{"formula": "Al", "sg": "#225", "case": "Ta substitutional", "xc": "DFT (r2SCAN)", "remark": "the same calculation in PBEsol missed its lab check", "relaxation volume [Å³]": 1.6, "slope of the formation energy with tensile biaxial strain in the (111) plane [meV/%]": -11, "slope of the formation energy with tensile strain under uniaxial stress along [100] [meV/%]": -3}
{"formula": "Ru(CH3)(CO)2 adsorbate on Ru(0001)", "xc": "rev-vdW-DF2", "shortest bond from adsorbate Ru to surface Ru [Å]": 2.52, "shortest bond from adsorbate C to surface Ru [Å]": 2.02, "shortest bond from adsorbate O to surface Ru [Å]": 2.24, "longest Ru-C bond length within the adsorbate [Å]": 2.07, "longest C-H bond length within the adsorbate [Å]": 1.10, "longest C-O bond length within the adsorbate [Å]": 1.25}
{"formula": "amorphous multicomponent oxide with In, Ga and Zn cations in a mole ratio of 2:1:1", "case": "Zn atom (bonded to 4 O at 1.92 to 2.11 Å), quenched sample no. 7, free of defects", "xc": "HSE06 on r2SCAN geometries", "remark": "such values missed their lab check; a learned potential made the glass", "quadrupole coupling C_Q of ⁶⁷Zn [MHz]": 22.8}
{"formula": "the reaction Ni(CH3N(CH3)CH2C(CH3)O)(dmap)* → Ni(dmap)* + CH3N(CH3)CH2C(CH3)O* on Ni-terminated δ-Ni2Si(100) (axes b < a < c)", "case": "dmap: 1-dimethylamino-2-propoxide", "xc": "optB88-vdW//rev-vdW-DF2", "remark": "the same calculation in rev-vdW-DF2 missed its lab check; the surface itself rearranges; the barrier may be too low, as DFT didn't follow the whole path; the barrier may be far too high, as the path may not begin at the reactant's lowest pose", "activation barrier from the adsorbed reactant [eV]": 0.37}
{"formula": "HfO2:Sc,F (P21/c monoclinic) with 12.5% cation-site Sc and 6.25% anion-site F", "case": "relaxed lattice parameters and positions (zero stress), one Hf28Sc4O60F4 SQS, no configurational averaging", "xc": "r2SCAN+rVV10", "mean Born effective charge of Sc [e]": 3.91, "mean Born effective charge of Hf [e]": 5.08, "mean Born effective charge of O [e]": -2.53, "mean Born effective charge of F [e]": -1.51}
{"formula": "Ta + Pt system (two neutral atoms in free space)", "case": "lowest-energy state found, separate α and β spatial orbitals", "xc": "scalar-relativistic PBE0", "remark": "unlike r2SCAN's", "net number of unpaired spins (1.5 Å apart)": 3, "net number of unpaired spins (1.6 Å apart)": 3, "net number of unpaired spins (1.8 Å apart)": 3, "net number of unpaired spins (2 Å apart)": 3}
{"formula": "stack of hcp titanium (0001) topped by hcp ruthenium (0001)", "case": "bottom-up sequence, lattice matching 13:16 (surface cells), largest strain 1.1%, in-plane rotation of close-packed rows 14° per successive crystal", "xc": "r2SCAN + Landauer transport", "remark": "this method missed its lab check; an idealized interface; may not be converged", "specific resistance [fΩ m²]": 1.77, "mean electron reflection probability (incident from the lower Ti) [%]": 46.6, "mean electron reflection probability (incident from the upper Ru) [%]": 79.2, "Landauer conductance per area [×10¹⁵ S/m²]": 0.3546}
{"formula": "an O vacancy holding one H in amorphous In-Ga-Zn oxide (In:Ga:Zn = 4:2:3)", "case": "17 sampled sites that can trap electrons, Fermi level at the conduction band minimum", "xc": "hybrid DFT (HSE06)", "remark": "a learned potential made the glass; not checked against measurements", "share of sites whose stable charge is +1 [%]": 100}
{"formula": "amorphous In2O3", "case": "O atom (bonded to 3 In; 3.67 Å from the defect) at interstitial H (charge +1; as a hydroxyl; nearest metals In at 2.6 Å, In at 2.6 Å, In at 2.9 Å, In at 3.0 Å and In at 3.2 Å)", "xc": "DFT (r2SCAN)", "remark": "not checked against measurements; a learned potential made the glass; without the cell's charged background, about 0.2 eV higher per unit of positive charge; with the core hole its sign may differ", "initial-state O 1s binding-energy shift (relative to its element's mean in the defect-free film) [eV]": -0.24, "initial-state O 1s binding-energy shift (relative to the same atom without the defect) [eV]": 0.24}
{"formula": "H/Si(110) surface, H-covered everywhere but the reaction site", "case": "reaction GeH3CH3(g) → GeH2CH3* + H* (dissociative adsorption) at two bonded surface atoms (bare Si and bare Si), surface supercell of 1.25 nm²", "xc": "r2SCAN+rVV10", "Ge-Si distance at the transition state (a bond that the reaction forms) [Å]": 3.00, "H-Si distance at the transition state (a bond that the reaction forms) [Å]": 1.59, "Ge-H distance at the transition state (a bond that the reaction breaks) [Å]": 1.85, "lower bound on the transition state's imaginary frequency [cm-1]": 178}
{"formula": "tetragonal (P42/nmc) ZrO2 with Mg on 3.12% of the cation sites and compensating vacancies on 1.56% of the O sites", "case": "clamped to the polar phase's (111) plane at +2% biaxial strain, in its own lowest orientation, one quasi-random Zr31MgO63 cell", "xc": "DFT (r2SCAN)", "remark": "not checked against measurements; the tetragonal cell is distorted, and is tetragonal only on average", "shortest edge of the pseudocubic cell [Å]": 5.124, "middle edge of the pseudocubic cell [Å]": 5.129, "longest edge of the pseudocubic cell [Å]": 5.248}
{"formula": "polar orthorhombic (Pca21) Hf0.5Zr0.5O2 with Ca on 6.25% of the cation sites and W on 6.25% of the cation sites", "case": "cell relaxed to zero stress, single Hf14Zr14Ca2W2O64 SQS, all units switched together via the tetragonal structure", "xc": "DFT (r2SCAN)", "remark": "not checked against measurements", "switching barrier [meV per formula unit]": 30.3, "energy of the reversed state relative to the start, with the dopants left in place [meV per formula unit]": -9.4, "spontaneous polarization (half the charge switched along c) [μC/cm²]": 50.2}